DFT results

formula  space group  case  functional  E_f [eV]
CuInSnS4  Imma  neutral Cu vacancy, Cu-rich  DFT (r2SCAN)  1.14
KNaB2Te2O10  Pna2_1  neutral vacant O site, O-rich  DFT (r2SCAN)  1.90
InAs2O6  Cc  neutral vacant O site, O-rich  hybrid DFT (HSE06)  1.45
PbSi17O36  I-4  neutral vacant O site, O-rich  DFT (r2SCAN)  2.33
GaAlTe2  Cmc2_1  neutral vacant Al site, Al-rich  r²SCAN+rVV10  1.68
Y2MgCd3As2Se4  Cm  neutral Se vacancy, Se-rich  r²SCAN+rVV10  2.91
Ca15Ge8SiO32  P1  neutral Ge vacancy, Ge-rich  DFT (r2SCAN)  2.03
Ca6Bi2S9  C2/c  neutral S vacancy, S-rich  r²SCAN+rVV10  3.34
half-Heusler TaPtGa  -  neutral vacant Ga site, Ga-rich  DFT (r2SCAN)  4.54
Li2GeO3  C2/c  neutral Ge vacancy, Ge-rich  DFT (r2SCAN)  10.23
VS  P63/mmc  neutral V vacancy, V-rich  DFT (r2SCAN)  1.75
Ca3Ga2As2S2  R-3m  neutral vacant S site, S-rich  DFT (r2SCAN)  5.33
Ni3Th9O16  P-3m1  neutral vacant O site, O-rich  DFT (r2SCAN)  6.07
ScTi2N2  R-3m  neutral vacant N site, N-rich  DFT (r2SCAN)  4.57
CrZr30TiO15N33  P1  neutral vacant N site, N-rich  DFT (r2SCAN)  0.27
CoGeTeO6  P4_2nm  neutral vacant O site, O-rich  r²SCAN+U  2.63
LiBTeO5  P2_1/c  neutral vacant O site, O-rich  DFT (r2SCAN)  2.27
ScZr5C6  C2/m  neutral vacant C site, C-rich  DFT (r2SCAN)  0.36
Ba3V6O17(O2)  P1  neutral vacant vanadium site, V-rich  DFT (r2SCAN)  9.60
Hg5Cd5Te2S8  P2_1  neutral vacant Cd site, Cd-rich  r²SCAN+rVV10  3.35
CaSn3Te4  I-43m  neutral vacant Ca site, Ca-rich  DFT (r2SCAN)  3.99
LuAlTe3  R3m  neutral vacant Te site, Te-rich  HSE06+D3  2.88
Zr13Ta3N16  Pm-3m  neutral vacant N site, N-rich  DFT (r2SCAN)  -0.12
Zr7Nb2N9  Fm-3m  neutral vacant N site, N-rich  DFT (r2SCAN)  0.49